Simulation summary

[PET-MAD-S 1.6 (machine-learned potential)] CdLi₅ (P-62m): formation energy from the elements = -0.13 eV/atom